Calculated properties

DFT (r2SCAN) gives a substitutional nitrogen impurity at the oxygen site in Cu6LuO8 (I4/mmm) (site fraction 1/16) an average DOS within approximately ±0.4 eV of the Fermi level of 0.434 states/eV per atom.
r2SCAN+rVV10 predicts that a substitutional vanadium impurity at the molybdenum site in beta-MoB2 (site fraction 1/8) has an average DOS within approximately ±0.4 eV of the Fermi level of 0.301 states/eV per atom.
DFT (LDA) gives a substitutional nickel impurity at the aluminum site in AlTi4C3 (P6_3/mmc) (25% Ni substitution) an average DOS within approximately ±0.4 eV of the Fermi level of 0.328 states/eV per atom.
hybrid DFT (HSE06) predicts that a neutral Y vacancy (next to 2 Sn, 6 Y and 6 Zn) in Y6Zn5Sn (Immm) (24-atom cell) has an average DOS within approximately ±0.4 eV of the Fermi level of 0.587 states/eV per atom.
DFT-PBEsol gives a substitutional niobium impurity at the platinum site in Cu3Au-type Ni3Pt (site fraction 1/8) an average DOS within approximately ±0.4 eV of the Fermi level of 1.537 states/eV per atom, a spin polarisation in the vicinity of the Fermi level of -37.34 %, a total magnetic moment per cell of 12.82 Bohr magnetons and a maximum spin magnetic moment on a single atom of 0.556 Bohr magnetons.
DFT (r2SCAN) predicts that a neutral vacancy on the hafnium sublattice (site 2 of 3) in Hf10Ge7 (P-31m) (34-atom supercell) has an average DOS within approximately ±0.4 eV of the Fermi level of 0.538 states/eV per atom.
AM05 predicts that a neutral interstitial oxygen atom in Al7CuPt4 (R3m) (48-atom supercell) has an average DOS within approximately ±0.4 eV of the Fermi level of 0.378 states/eV per atom.
DFT (r2SCAN) gives a neutral cobalt-on-tin antisite defect (6-fold site) in Sn4CuAg2Co (P2/m) (32-atom supercell) an average DOS within approximately ±0.4 eV of the Fermi level of 0.467 states/eV per atom, a spin polarisation in the vicinity of the Fermi level of -15.41 %, a total magnetic moment per cell of 5.348 Bohr magnetons and a maximum spin magnetic moment on a single atom of 2.086 Bohr magnetons.
HSE06+D3(BJ) predicts that a substitutional chlorine impurity at the sulfur site (site 2 of 3) in ReMo3S6Te2 (Pmm2) (8.33% Cl substitution) has an average DOS within approximately ±0.4 eV of the Fermi level of 0.148 states/eV per atom.
r2SCAN+SOC predicts that a substitutional tungsten impurity at the ruthenium site in RuO2 (Pa-3) (site fraction 1/8) has an average DOS within approximately ±0.4 eV of the Fermi level of 0.564 states/eV per atom.
HISS predicts that Y3NiIn2Ga3 (P31m) has an average DOS within approximately ±0.4 eV of the Fermi level of 0.280 states/eV per atom.
HSE06+D3(BJ) gives Ta4MoS3Se7 (Cm) an average DOS within approximately ±0.4 eV of the Fermi level of 0.439 states/eV per atom.